Relaxed structures from a DFT study of Fe on Mo's site at the ⟨100⟩ edge dislocation in Mo (Im-3m)

They can include metastable forms and reference structures, such as a clean host or a free molecule. Learned potentials proposed many of the starting structures, and made any amorphous part.

The defect in the dipole's cell (FeMo587, net moment 1.6 μB), relaxed in PBEsol with the first 384 atoms held:
588
Lattice="33.1361 0 0 0.0801 30.9729 2.2131 0 0 8.8525" pbc="T T T"
Mo 2.434 0.115 2.214
Mo 15.677 0.063 2.215
Mo 5.752 0.269 2.214
Mo 12.323 0.321 2.215
Mo 9.05 0.395 2.215
Mo 17.471 2.063 2.214
Mo 0.67 2.172 2.214
Mo 3.99 2.324 2.214
Mo 14.122 2.3 2.215
Mo 7.349 2.524 2.214
Mo 10.694 2.629 2.215
Mo 22.416 4.029 2.215
Mo 25.617 4.036 2.215
Mo 19.206 4.133 2.215
Mo 28.83 4.128 2.214
Mo 15.973 4.303 2.215
Mo 32.056 4.253 2.214
Mo 2.166 4.386 2.214
Mo 5.458 4.538 2.214
Mo 12.685 4.525 2.216
Mo 8.857 4.796 2.215
Mo 24.039 6.228 2.215
Mo 20.884 6.273 2.215
Mo 27.196 6.273 2.215
Mo 17.724 6.394 2.215
Mo 30.359 6.372 2.214
Mo 0.39 6.494 2.215
Mo 3.573 6.622 2.215
Mo 11.289 6.626 2.218
Mo 14.548 6.554 2.215
Mo 6.757 6.777 2.215
Mo 19.416 8.543 2.215
Mo 22.511 8.459 2.215
Mo 25.614 8.457 2.215
Mo 28.721 8.528 2.214
Mo 31.82 8.642 2.214
Mo 16.344 8.687 2.215
Mo 1.76 8.773 2.214
Mo 13.34 8.846 2.216
Mo 4.787 8.926 2.214
Mo 7.712 9.121 2.216
Mo 10.466 9.086 2.216
Mo 21.018 10.728 2.215
Mo 24.078 10.677 2.214
Mo 27.144 10.715 2.214
Mo 30.202 10.817 2.214
Mo 17.98 10.856 2.215
Mo 0.104 10.951 2.214
Mo 14.979 11.032 2.215
Mo 3.113 11.105 2.214
Mo 12.019 11.245 2.215
Mo 6.087 11.284 2.215
Mo 9.059 11.44 2.216
Mo 22.566 12.93 2.214
Mo 25.606 12.921 2.214
Mo 19.54 13.039 2.215
Mo 28.644 13.005 2.214
Mo 31.664 13.139 2.214
Mo 16.539 13.212 2.215
Mo 1.531 13.295 2.214
Mo 13.554 13.409 2.215
Mo 4.524 13.46 2.214
Mo 7.526 13.598 2.215
Mo 10.556 13.59 2.215
Mo 18.055 15.391 2.215
Mo 33.128 15.487 2.214
Mo 2.993 15.645 2.214
Mo 15.066 15.583 2.214
Mo 6.005 15.781 2.215
Mo 9.036 15.83 2.215
Mo 12.066 15.757 2.214
Mo 1.456 17.835 2.215
Mo 13.58 17.935 2.214
Mo 4.477 17.969 2.215
Mo 10.555 18.044 2.214
Mo 7.514 18.054 2.215
Mo 2.918 20.157 2.215
Mo 12.102 20.246 2.214
Mo 5.977 20.26 2.215
Mo 9.043 20.297 2.214
Mo 4.4 22.446 2.214
Mo 13.705 22.431 2.213
Mo 7.506 22.517 2.214
Mo 10.61 22.515 2.213
Mo 2.761 24.602 2.214
Mo 5.925 24.702 2.214
Mo 9.081 24.747 2.214
Mo 12.236 24.702 2.214
Mo 4.29 26.847 2.214
Mo 13.915 26.841 2.214
Mo 7.504 26.938 2.214
Mo 10.705 26.945 2.214
Mo 2.599 28.945 2.214
Mo 5.874 29.08 2.214
Mo 12.366 29.101 2.214
Mo 9.124 29.161 2.214
Mo 0.778 0.038 4.427
Mo 4.091 0.192 4.427
Mo 13.983 0.196 4.428
Mo 7.407 0.346 4.428
Mo 10.68 0.395 4.428
Mo 32.161 2.1 4.427
Mo 2.322 2.247 4.427
Mo 15.801 2.174 4.428
Mo 5.661 2.414 4.427
Mo 12.339 2.514 4.428
Mo 9 2.595 4.428
Mo 24.013 4.018 4.428
Mo 20.811 4.069 4.428
Mo 27.222 4.077 4.428
Mo 17.583 4.215 4.428
Mo 30.44 4.188 4.428
Mo 0.538 4.319 4.428
Mo 14.342 4.405 4.428
Mo 3.791 4.456 4.427
Mo 7.144 4.661 4.428
Mo 10.455 4.899 4.429
Mo 22.459 6.238 4.428
Mo 25.615 6.241 4.428
Mo 19.301 6.326 4.428
Mo 28.774 6.317 4.427
Mo 31.938 6.432 4.428
Mo 16.128 6.475 4.428
Mo 1.97 6.557 4.427
Mo 12.932 6.615 4.43
Mo 5.148 6.69 4.428
Mo 8.415 6.878 4.427
Mo 24.06 8.447 4.428
Mo 20.96 8.493 4.428
Mo 27.167 8.486 4.428
Mo 17.872 8.609 4.428
Mo 30.271 8.582 4.427
Mo 0.225 8.705 4.427
Mo 3.281 8.844 4.428
Mo 14.824 8.769 4.429
Mo 11.86 8.926 4.429
Mo 6.259 9.002 4.428
Mo 9.098 9.301 4.43
Mo 22.546 10.692 4.428
Mo 25.611 10.685 4.427
Mo 19.496 10.786 4.428
Mo 28.675 10.76 4.427
Mo 16.474 10.94 4.428
Mo 31.725 10.88 4.427
Mo 1.613 11.026 4.427
Mo 13.495 11.123 4.428
Mo 4.602 11.191 4.428
Mo 7.555 11.398 4.428
Mo 10.557 11.389 4.429
Mo 24.086 12.912 4.427
Mo 21.05 12.973 4.428
Mo 27.127 12.953 4.427
Mo 18.036 13.118 4.428
Mo 30.156 13.068 4.427
Mo 0.031 13.216 4.427
Mo 15.046 13.31 4.428
Mo 3.028 13.378 4.427
Mo 6.022 13.54 4.428
Mo 12.062 13.508 4.428
Mo 9.043 13.622 4.428
Mo 31.628 15.407 4.428
Mo 16.56 15.487 4.427
Mo 1.492 15.567 4.427
Mo 4.498 15.715 4.428
Mo 13.567 15.676 4.427
Mo 7.518 15.821 4.428
Mo 10.553 15.811 4.428
Mo 2.965 17.906 4.428
Mo 15.084 17.856 4.427
Mo 5.994 18.022 4.428
Mo 12.071 18.002 4.427
Mo 9.035 18.062 4.428
Mo 4.446 20.214 4.428
Mo 13.624 20.189 4.427
Mo 7.51 20.289 4.427
Mo 10.575 20.283 4.427
Mo 2.85 22.392 4.428
Mo 5.954 22.488 4.427
Mo 9.06 22.527 4.427
Mo 12.161 22.481 4.427
Mo 13.82 24.648 4.426
Mo 4.346 24.657 4.427
Mo 7.506 24.734 4.427
Mo 10.661 24.736 4.427
Mo 2.68 26.786 4.427
Mo 5.898 26.898 4.427
Mo 12.31 26.905 4.427
Mo 9.107 26.956 4.427
Mo 4.24 29.016 4.427
Mo 14.005 29.014 4.428
Mo 7.503 29.132 4.427
Mo 10.745 29.151 4.428
Mo 2.434 0.115 6.641
Mo 15.677 0.063 6.641
Mo 5.753 0.269 6.64
Mo 12.323 0.321 6.641
Mo 9.05 0.395 6.641
Mo 17.471 2.063 6.641
Mo 0.67 2.172 6.641
Mo 3.99 2.324 6.64
Mo 14.122 2.3 6.641
Mo 7.349 2.524 6.641
Mo 10.694 2.629 6.641
Mo 22.416 4.029 6.641
Mo 25.617 4.036 6.641
Mo 19.206 4.133 6.641
Mo 28.83 4.128 6.641
Mo 15.973 4.303 6.641
Mo 32.056 4.253 6.641
Mo 2.166 4.386 6.641
Mo 5.458 4.538 6.64
Mo 12.685 4.525 6.642
Mo 8.857 4.797 6.641
Mo 24.039 6.228 6.641
Mo 20.884 6.273 6.641
Mo 27.196 6.273 6.641
Mo 17.724 6.394 6.641
Mo 30.359 6.372 6.64
Mo 0.39 6.494 6.641
Mo 3.573 6.622 6.641
Mo 11.289 6.626 6.643
Mo 14.548 6.554 6.642
Mo 6.757 6.777 6.641
Mo 19.416 8.543 6.641
Mo 22.511 8.459 6.641
Mo 25.614 8.457 6.641
Mo 28.721 8.528 6.641
Mo 31.82 8.642 6.64
Mo 16.344 8.687 6.642
Mo 1.76 8.773 6.64
Mo 13.34 8.846 6.643
Mo 4.787 8.926 6.641
Mo 7.712 9.121 6.642
Mo 10.466 9.086 6.643
Mo 21.018 10.728 6.641
Mo 24.078 10.677 6.641
Mo 27.144 10.715 6.64
Mo 30.202 10.817 6.64
Mo 17.98 10.856 6.641
Mo 0.104 10.951 6.64
Mo 14.979 11.032 6.641
Mo 3.113 11.105 6.64
Mo 12.019 11.245 6.641
Mo 6.087 11.284 6.641
Mo 9.059 11.44 6.642
Mo 22.566 12.93 6.641
Mo 25.606 12.921 6.64
Mo 19.54 13.039 6.641
Mo 28.644 13.005 6.64
Mo 31.664 13.139 6.64
Mo 16.539 13.212 6.641
Mo 1.531 13.295 6.64
Mo 13.554 13.409 6.641
Mo 4.524 13.46 6.64
Mo 7.526 13.598 6.641
Mo 10.556 13.59 6.641
Mo 18.055 15.391 6.641
Mo 33.128 15.487 6.64
Mo 2.993 15.645 6.641
Mo 15.066 15.583 6.64
Mo 6.005 15.781 6.641
Mo 9.036 15.83 6.641
Mo 12.066 15.757 6.641
Mo 1.456 17.835 6.641
Mo 13.58 17.935 6.64
Mo 4.477 17.969 6.641
Mo 10.555 18.044 6.64
Mo 7.514 18.054 6.641
Mo 2.918 20.157 6.641
Mo 12.102 20.246 6.64
Mo 5.977 20.26 6.641
Mo 9.043 20.297 6.64
Mo 4.4 22.446 6.641
Mo 13.705 22.431 6.64
Mo 7.506 22.517 6.64
Mo 10.61 22.515 6.64
Mo 2.761 24.602 6.641
Mo 5.925 24.702 6.64
Mo 9.081 24.747 6.64
Mo 12.236 24.702 6.64
Mo 4.29 26.847 6.64
Mo 13.915 26.841 6.64
Mo 7.504 26.938 6.64
Mo 10.705 26.945 6.64
Mo 2.599 28.945 6.64
Mo 5.874 29.08 6.64
Mo 12.366 29.101 6.641
Mo 9.124 29.161 6.64
Mo 0.778 0.038 8.854
Mo 4.091 0.192 8.854
Mo 13.983 0.196 8.854
Mo 7.407 0.346 8.854
Mo 10.68 0.395 8.855
Mo 32.161 2.1 8.854
Mo 2.322 2.247 8.854
Mo 15.801 2.174 8.855
Mo 5.661 2.414 8.854
Mo 12.339 2.514 8.855
Mo 9 2.595 8.855
Mo 24.013 4.018 8.855
Mo 20.811 4.069 8.854
Mo 27.222 4.077 8.854
Mo 17.583 4.215 8.854
Mo 30.44 4.188 8.854
Mo 0.538 4.319 8.854
Mo 14.341 4.405 8.855
Mo 3.791 4.456 8.854
Mo 7.144 4.661 8.855
Mo 10.456 4.897 8.856
Mo 22.459 6.238 8.855
Mo 25.615 6.241 8.855
Mo 19.301 6.326 8.855
Mo 28.774 6.317 8.854
Mo 31.938 6.432 8.855
Mo 16.128 6.475 8.855
Mo 1.97 6.557 8.854
Mo 12.932 6.615 8.857
Mo 5.148 6.69 8.855
Mo 8.415 6.878 8.854
Mo 24.06 8.447 8.855
Mo 20.96 8.493 8.855
Mo 27.167 8.486 8.854
Mo 17.872 8.609 8.855
Mo 30.271 8.582 8.854
Mo 0.225 8.705 8.854
Mo 3.281 8.844 8.854
Mo 14.824 8.769 8.856
Mo 11.86 8.926 8.856
Mo 6.259 9.002 8.855
Mo 9.098 9.301 8.856
Mo 22.546 10.692 8.854
Mo 25.611 10.685 8.854
Mo 19.496 10.786 8.855
Mo 28.675 10.76 8.854
Mo 16.474 10.94 8.855
Mo 31.725 10.88 8.854
Mo 1.613 11.026 8.854
Mo 13.495 11.123 8.855
Mo 4.602 11.192 8.854
Mo 7.555 11.398 8.854
Mo 10.557 11.389 8.855
Mo 24.086 12.912 8.854
Mo 21.05 12.973 8.854
Mo 27.127 12.953 8.854
Mo 18.036 13.118 8.855
Mo 30.156 13.068 8.854
Mo 0.031 13.216 8.854
Mo 15.046 13.31 8.855
Mo 3.028 13.378 8.854
Mo 6.022 13.54 8.855
Mo 12.062 13.508 8.855
Mo 9.043 13.622 8.855
Mo 31.628 15.407 8.854
Mo 16.56 15.487 8.854
Mo 1.492 15.567 8.854
Mo 4.498 15.715 8.855
Mo 13.567 15.676 8.854
Mo 7.518 15.821 8.855
Mo 10.553 15.811 8.854
Mo 2.965 17.906 8.854
Mo 15.084 17.856 8.854
Mo 5.994 18.022 8.855
Mo 12.071 18.002 8.854
Mo 9.035 18.062 8.854
Mo 4.446 20.214 8.854
Mo 13.624 20.189 8.854
Mo 7.51 20.289 8.854
Mo 10.575 20.283 8.854
Mo 2.85 22.392 8.854
Mo 5.954 22.488 8.854
Mo 9.06 22.527 8.854
Mo 12.161 22.481 8.854
Mo 13.82 24.648 8.853
Mo 4.346 24.657 8.854
Mo 7.506 24.734 8.854
Mo 10.661 24.736 8.853
Mo 2.68 26.786 8.854
Mo 5.898 26.898 8.854
Mo 12.31 26.905 8.854
Mo 9.107 26.956 8.854
Mo 4.24 29.016 8.854
Mo 14.005 29.014 8.854
Mo 7.503 29.132 8.854
Mo 10.745 29.151 8.854
Mo 23.996 1.81 2.215
Mo 20.756 1.868 2.214
Mo 27.245 1.893 2.215
Mo 30.521 2.029 2.214
Mo 21.058 15.22 2.213
Mo 24.086 15.151 2.213
Mo 27.112 15.202 2.212
Mo 30.125 15.332 2.214
Mo 22.568 17.394 2.21
Mo 25.591 17.394 2.212
Mo 28.592 17.518 2.214
Mo 19.566 17.557 2.214
Mo 31.587 17.679 2.215
Mo 16.579 17.76 2.214
Mo 24.06 19.568 2.201
Mo 21.09 19.709 2.212
Mo 27.027 19.707 2.211
Mo 18.135 19.937 2.213
Mo 30.003 19.869 2.213
Mo 33.015 20.021 2.215
Mo 15.139 20.118 2.214
Mo 22.625 21.834 2.216
Mo 25.397 21.876 2.213
Mo 19.768 22.123 2.215
Mo 28.333 22.05 2.213
Mo 31.362 22.199 2.215
Mo 1.302 22.33 2.215
Mo 16.772 22.286 2.214
Mo 26.388 24.203 2.209
Mo 21.848 24.321 2.216
Mo 29.561 24.349 2.215
Mo 18.574 24.418 2.212
Mo 32.735 24.478 2.215
Mo 15.398 24.58 2.214
Mo 24.287 26.126 2.167
Mo 20.452 26.427 2.213
Mo 27.677 26.433 2.212
Mo 30.964 26.588 2.214
Mo 1.067 26.721 2.215
Mo 17.152 26.669 2.214
Mo 22.438 28.327 2.218
Mo 25.769 28.441 2.215
Mo 19.008 28.664 2.214
Mo 29.137 28.651 2.215
Mo 32.453 28.803 2.214
Mo 15.654 28.91 2.215
Mo 20.799 30.645 2.214
Mo 24.071 30.569 2.217
Mo 27.367 30.702 2.214
Mo 17.447 30.909 2.214
Mo 30.688 30.86 2.215
Mo 22.376 1.818 4.427
Mo 25.616 1.838 4.428
Mo 19.117 1.958 4.426
Mo 28.88 1.958 4.427
Mo 22.57 15.168 4.427
Mo 25.602 15.16 4.427
Mo 19.555 15.294 4.428
Mo 28.62 15.261 4.427
Mo 24.078 17.368 4.427
Mo 27.094 17.445 4.427
Mo 21.059 17.462 4.427
Mo 30.089 17.599 4.428
Mo 18.074 17.661 4.427
Mo 33.088 17.758 4.428
Mo 22.564 19.582 4.426
Mo 25.556 19.599 4.427
Mo 19.621 19.841 4.427
Mo 28.513 19.786 4.427
Mo 31.506 19.947 4.428
Mo 16.643 20.032 4.427
Mo 1.396 20.092 4.428
Mo 24.004 21.712 4.425
Mo 21.239 22.027 4.425
Mo 26.857 21.978 4.426
Mo 29.84 22.128 4.427
Mo 18.287 22.203 4.426
Mo 32.896 22.267 4.428
Mo 15.245 22.365 4.427
Mo 24.75 24.113 4.428
Mo 27.986 24.282 4.427
Mo 20.2 24.353 4.425
Mo 31.159 24.416 4.428
Mo 1.185 24.541 4.427
Mo 16.994 24.499 4.427
Mo 22.704 26.042 4.427
Mo 26.001 26.319 4.427
Mo 29.338 26.517 4.428
Mo 18.781 26.563 4.427
Mo 32.587 26.655 4.427
Mo 15.539 26.759 4.427
Mo 24.127 28.343 4.427
Mo 20.789 28.444 4.427
Mo 27.468 28.558 4.428
Mo 30.805 28.728 4.428
Mo 17.323 28.798 4.427
Mo 0.962 28.875 4.427
Mo 22.443 30.567 4.427
Mo 25.713 30.621 4.428
Mo 19.14 30.772 4.427
Mo 29.029 30.781 4.428
Mo 32.343 30.937 4.427
Mo 23.996 1.81 6.641
Mo 20.755 1.87 6.641
Mo 27.246 1.893 6.641
Mo 30.52 2.029 6.641
Mo 21.058 15.22 6.641
Mo 24.086 15.151 6.641
Mo 27.112 15.202 6.641
Mo 30.124 15.332 6.641
Mo 22.568 17.394 6.643
Mo 25.591 17.394 6.642
Mo 28.591 17.518 6.641
Mo 19.566 17.557 6.64
Mo 31.587 17.679 6.641
Mo 16.579 17.76 6.64
Mo 21.09 19.709 6.641
Mo 27.027 19.707 6.642
Mo 18.135 19.937 6.641
Mo 30.004 19.869 6.642
Mo 33.015 20.021 6.641
Mo 15.139 20.118 6.64
Mo 22.624 21.833 6.635
Mo 25.397 21.876 6.639
Mo 28.333 22.05 6.641
Mo 19.768 22.123 6.636
Mo 31.362 22.199 6.641
Mo 1.302 22.331 6.641
Mo 16.772 22.286 6.639
Mo 26.387 24.203 6.645
Mo 21.85 24.321 6.635
Mo 29.561 24.349 6.64
Mo 18.573 24.418 6.641
Mo 32.735 24.478 6.639
Mo 15.398 24.58 6.64
Mo 20.452 26.427 6.639
Mo 27.678 26.433 6.644
Mo 30.964 26.587 6.642
Mo 1.067 26.721 6.64
Mo 17.152 26.669 6.641
Mo 22.439 28.327 6.638
Mo 25.769 28.441 6.639
Mo 19.008 28.664 6.64
Mo 29.137 28.651 6.64
Mo 32.453 28.803 6.641
Mo 15.654 28.91 6.641
Mo 20.799 30.645 6.64
Mo 24.071 30.569 6.638
Mo 27.367 30.701 6.642
Mo 17.447 30.909 6.64
Mo 30.688 30.86 6.64
Mo 24.061 19.568 6.651
Mo 24.288 26.127 6.687
Mo 22.376 1.818 8.854
Mo 25.616 1.838 8.854
Mo 19.117 1.958 8.854
Mo 28.88 1.958 8.854
Mo 22.57 15.171 8.854
Mo 25.602 15.162 8.853
Mo 19.555 15.296 8.854
Mo 28.62 15.262 8.853
Mo 24.078 17.372 8.853
Mo 21.063 17.47 8.853
Mo 27.09 17.451 8.853
Mo 30.087 17.599 8.854
Mo 18.074 17.66 8.853
Mo 33.087 17.758 8.854
Mo 22.577 19.627 8.852
Mo 25.539 19.636 8.853
Mo 19.619 19.834 8.853
Mo 28.512 19.782 8.853
Mo 31.506 19.946 8.854
Mo 16.643 20.032 8.853
Mo 1.396 20.092 8.854
Mo 23.993 21.915 8.851
Mo 21.232 22.014 8.852
Mo 26.854 21.988 8.853
Mo 29.838 22.127 8.854
Mo 18.286 22.204 8.852
Mo 32.897 22.266 8.854
Mo 15.246 22.365 8.853
Fe 24.979 24.094 8.856
Mo 20.196 24.349 8.852
Mo 28.002 24.284 8.854
Mo 31.159 24.414 8.854
Mo 1.186 24.541 8.853
Mo 16.993 24.499 8.853
Mo 22.654 26.106 8.853
Mo 26.002 26.327 8.853
Mo 29.341 26.52 8.854
Mo 18.785 26.562 8.853
Mo 32.588 26.655 8.853
Mo 15.539 26.76 8.854
Mo 20.788 28.449 8.853
Mo 24.121 28.363 8.853
Mo 27.465 28.558 8.854
Mo 30.804 28.73 8.854
Mo 17.323 28.799 8.853
Mo 0.962 28.874 8.854
Mo 22.443 30.567 8.853
Mo 25.712 30.621 8.854
Mo 19.138 30.774 8.854
Mo 29.03 30.782 8.854
Mo 32.343 30.937 8.854
